Calculated properties

Crystal & Symmetry & Functional & Real part of the relative permittivity at 633 nm & Imaginary dielectric function ε$_{2}$(633 nm) \\
\hline
orthorhombic NiPd$_{2}$Si & No. 63 & r²SCAN & -4.6 & 17 \\